compound; system; theory; remark; depth of the conduction band minimum below the vacuum level of the positive polar face [eV]; E_ea (negatively polarised face) [eV]
Pca2_1 Hf0.5Zr0.5O2 (100) slab in vacuum (6 cation layers); pristine surfaces, after in-plane lattice relaxation, polar axis [001], Hf and Zr occupying alternate planes, areas and face polarity assigned from the unrelaxed cut; HSE06 on r2SCAN+rVV10 geometries; "not checked against measurements; the film left that phase as it relaxed, and what it became depends on the search; the k-mesh can miss a band edge"; 3.13; 3.12